Computed values

| Formula | Space group | Method | Result |
|---|---|---|---|
| Ag4Ni3Sb2O10 | C2/m | r2SCAN+U | splitting between the top valence band and the next same-spin band 0.02 eV |
| monoclinic Pb3Fe2(PO4)4 | No. 14 | r2SCAN+U | splitting between the top valence band and the next same-spin band 0.00 eV |
| T′-phase Eu2CuO4 | - | r2SCAN | splitting between the top valence band and the next same-spin band 0.00 eV |
| monoclinic Sr5FeTi4O15 | No. 12 | r2SCAN+U | splitting between the top valence band and the next same-spin band 0.01 eV |
| CrTcO4Cl | P-1 | r2SCAN+U | splitting between the top valence band and the next same-spin band 0.13 eV |
| monoclinic BaCuZnF7 | No. 14 | r2SCAN | splitting between the top valence band and the next same-spin band 0.00 eV |
| tetragonal PtCrSbO6 | No. 102 | r2SCAN+U | splitting between the top valence band and the next same-spin band 0.00 eV |
| monoclinic KUCl6 | No. 5 | r2SCAN+U | splitting between the top valence band and the next same-spin band 0.28 eV; magnitude of the VBM offset between spin channels 0.32 eV |
| monoclinic VSbO2Cl | No. 11 | r2SCAN+U | splitting between the top valence band and the next same-spin band 0.23 eV |
| rhombohedral Ta3Mo(PO4)6 | No. 146 | r2SCAN+U | splitting between the top valence band and the next same-spin band 0.00 eV; magnitude of the VBM offset between spin channels 1.86 eV |
| monoclinic AgZn(SeO4)2 | No. 12 | r2SCAN | splitting between the top valence band and the next same-spin band 0.02 eV |
| SrRuO3 | Cm | r2SCAN | splitting between the top valence band and the next same-spin band 0.25 eV |
| monoclinic In2VF6 | No. 14 | r2SCAN+U | splitting between the top valence band and the next same-spin band 0.03 eV |
| monoclinic Rb3NiO3 | No. 12 | r2SCAN+U | splitting between the top valence band and the next same-spin band 0.13 eV |
| trigonal LiHgNpCl6 | No. 149 | r2SCAN+rVV10 | splitting between the top valence band and the next same-spin band 0.08 eV |
| monoclinic MnZrS3 | No. 11 | r2SCAN | splitting between the top valence band and the next same-spin band 0.15 eV |
| K3Er3NpS8 | R-3m | r2SCAN+rVV10 | splitting between the top valence band and the next same-spin band 0.02 eV |
| rhombohedral RaRuF6 | No. 166 | r2SCAN | splitting between the top valence band and the next same-spin band 0.76 eV |
| triclinic cerium pentaphosphate (CeP5O14) | No. 1 | r2SCAN+U | splitting between the top valence band and the next same-spin band 0.10 eV; magnitude of the VBM offset between spin channels 2.81 eV |
| Ca2LaFe2GaO8 | Pm | r2SCAN+U | splitting between the top valence band and the next same-spin band 0.00 eV |
| VSe4 | C2/c | r2SCAN+rVV10 | splitting between the top valence band and the next same-spin band 0.00 eV |
| K4Ti4OI12 | Cm | r2SCAN+U+rVV10 | splitting between the top valence band and the next same-spin band 0.03 eV |
| monoclinic Mo(PO4)F | No. 12 | r2SCAN+U | splitting between the top valence band and the next same-spin band 0.29 eV |
| trigonal LiBiMnBr6 | No. 163 | r2SCAN+U+rVV10 | splitting between the top valence band and the next same-spin band 0.00 eV |